DFT (r2SCAN) run on RuNi₂Si₃ in No. 25 (remark: the magnetic order is undecided) finished: maximum local moment m_max = 0.21 μ_B, saturation magnetic polarisation Js = 0.04 T, magnitude of the spin polarisation P at the Fermi energy = 41 %, ferromagnetic stabilization energy relative to the lowest competing magnetic order = 0.3 meV per magnetic atom
DFT (r2SCAN) run on tetragonal magnesium manganite finished: maximum local moment m_max = 3.24 μ_B, saturation magnetic polarisation Js = 0.00 T, ferromagnetic stabilization energy relative to the lowest competing magnetic order = -70 meV per magnetic atom [experiment: MgMn2O4 (phase not stated): saturation moment per atom = 0.029 μB (4.2 K, approximate)]
DFT (r2SCAN) run on CoTiAs in No. 189 finished: maximum local moment m_max = 0.88 μ_B, saturation magnetic polarisation Js = 0.00 T, magnitude of the spin polarisation P at the Fermi energy = 0.00 %, ferromagnetic stabilization energy relative to the lowest competing magnetic order = -11 meV per magnetic atom
r²SCAN+D4 run on V₄O₉ in No. 12 (remark: the magnetic order is undecided) finished: maximum local moment m_max = 0.69 μ_B, saturation magnetic polarisation Js = 0.15 T, magnitude of the spin polarisation P at the Fermi energy = 100 %, ferromagnetic stabilization energy relative to the lowest competing magnetic order = 0.0 meV per magnetic atom
r²SCAN+U run on ZnNi9O4(OH)8F4 in P2/m (remark: the magnetic order is undecided) finished: maximum local moment m_max = 1.70 μ_B, saturation magnetic polarisation Js = 0.24 T, ferromagnetic stabilization energy relative to the lowest competing magnetic order = -47 meV per magnetic atom
DFT (r2SCAN) run on Pt₂Ni₃Co in No. 10 finished: maximum local moment m_max = 2.12 μ_B, saturation magnetic polarisation Js = 0.82 T, magnitude of the spin polarisation P at the Fermi energy = 64 %, ferromagnetic stabilization energy relative to the lowest competing magnetic order = 21 meV per magnetic atom
DFT (r2SCAN) run on Tc₃YB₂ in No. 191 finished: maximum local moment m_max = 0.55 μ_B, saturation magnetic polarisation Js = 0.00 T, magnitude of the spin polarisation P at the Fermi energy = 0.00 %, ferromagnetic stabilization energy relative to the lowest competing magnetic order = -23.8 meV per magnetic atom
r²SCAN+D4 run on VTiTe₄ in No. 10 finished: maximum local moment m_max = 1.70 μ_B, saturation magnetic polarisation Js = 0.11 T, magnitude of the spin polarisation P at the Fermi energy = 45 %, ferromagnetic stabilization energy relative to the lowest competing magnetic order = 14 meV per magnetic atom
DFT (r2SCAN) run on EuUS2 in P4/nmm finished: maximum local moment m_max = 6.73 μ_B, saturation magnetic polarisation Js = 0.00 T, magnitude of the spin polarisation P at the Fermi energy = 0.00 %, ferromagnetic stabilization energy relative to the lowest competing magnetic order = -9 meV per magnetic atom
DFT (r2SCAN) run on AuCO₃ in No. 63 finished: maximum local moment m_max = 0.12 μ_B, saturation magnetic polarisation Js = 0.00 T, ferromagnetic stabilization energy relative to the lowest competing magnetic order = -3.9 meV per magnetic atom
r²SCAN+U run on V₂MnO₇ in No. 15 finished: maximum local moment m_max = 2.56 μ_B, saturation magnetic polarisation Js = 0.00 T, ferromagnetic stabilization energy relative to the lowest competing magnetic order = -6 meV per magnetic atom
DFT (r2SCAN) run on AuPt₆Ni₃B in No. 63 finished: maximum local moment m_max = 1.03 μ_B, saturation magnetic polarisation Js = 0.00 T, magnitude of the spin polarisation P at the Fermi energy = 0.00 %, ferromagnetic stabilization energy relative to the lowest competing magnetic order = -5.5 meV per magnetic atom
DFT (r2SCAN) run on EuLaN₃ in No. 63 finished: maximum local moment m_max = 6.29 μ_B, saturation magnetic polarisation Js = 0.84 T, magnitude of the spin polarisation P at the Fermi energy = 45 %, ferromagnetic stabilization energy relative to the lowest competing magnetic order = 7.6 meV per magnetic atom
DFT (r2SCAN) run on Rh₂Ba₃O₉ in No. 194 finished: maximum local moment m_max = 1.06 μ_B, saturation magnetic polarisation Js = 0.00 T, ferromagnetic stabilization energy relative to the lowest competing magnetic order = -82 meV per magnetic atom
DFT (r2SCAN) run on FeCo2Ni2 in P4/mmm finished: maximum local moment m_max = 3.07 μ_B, saturation magnetic polarisation Js = 1.70 T, magnitude of the spin polarisation P at the Fermi energy = 49 %, ferromagnetic stabilization energy relative to the lowest competing magnetic order = 27 meV per magnetic atom
DFT (r2SCAN) run on Ta4Co6Rh5Ir in I-4m2 finished: maximum local moment m_max = 1.43 μ_B, saturation magnetic polarisation Js = 0.33 T, magnitude of the spin polarisation P at the Fermi energy = 37 %, ferromagnetic stabilization energy relative to the lowest competing magnetic order = 9 meV per magnetic atom
DFT (r2SCAN) run on Hf3Ti6Sn2C6Sb4 in P-31m (remark: the magnetic order is undecided) finished: maximum local moment m_max = 0.08 μ_B, saturation magnetic polarisation Js = 0.02 T, magnitude of the spin polarisation P at the Fermi energy = 15 %
DFT (r2SCAN) run on Al₁₂Ga₆Zn₃VTi₆ in No. 148 (remark: the magnetic order is undecided) finished: maximum local moment m_max = 1.56 μ_B, saturation magnetic polarisation Js = 0.05 T, magnitude of the spin polarisation P at the Fermi energy = 33 %, ferromagnetic stabilization energy relative to the lowest competing magnetic order = 4 meV per magnetic atom
r²SCAN0 run on PbPd7BrF15 in R3 (remark: the magnetic order is undecided) finished: maximum local moment m_max = 1.54 μ_B
DFT (r2SCAN) run on NiBa₄O₅ in No. 87 finished: maximum local moment m_max = 1.64 μ_B, saturation magnetic polarisation Js = 0.00 T, ferromagnetic stabilization energy relative to the lowest competing magnetic order = -17 meV per magnetic atom
r²SCAN+rVV10 run on MoBe₆Hg₃₂LiSe₄₀ in No. 81 finished: maximum local moment m_max = 1.27 μ_B, saturation magnetic polarisation Js = 0.01 T, magnitude of the spin polarisation P at the Fermi energy = 22 %, ferromagnetic stabilization energy relative to the lowest competing magnetic order = 6 meV per magnetic atom
r²SCAN+U+rVV10 run on Tc₂NiO₈ in No. 164 (remark: the magnetic order is undecided) finished: maximum local moment m_max = 1.71 μ_B, saturation magnetic polarisation Js = 0.14 T, ferromagnetic stabilization energy relative to the lowest competing magnetic order = 0.0 meV per magnetic atom
r²SCAN+rVV10 run on MoSn₁₀Pb₄KTe₁₆ in No. 123 (remark: the magnetic order is undecided) finished: maximum local moment m_max = 2.29 μ_B, saturation magnetic polarisation Js = 0.03 T, magnitude of the spin polarisation P at the Fermi energy = 100 %
DFT (r2SCAN) run on Co₄FeAs₄ in No. 87 finished: maximum local moment m_max = 3.17 μ_B, saturation magnetic polarisation Js = 0.70 T, magnitude of the spin polarisation P at the Fermi energy = 100 %, ferromagnetic stabilization energy relative to the lowest competing magnetic order = 6 meV per magnetic atom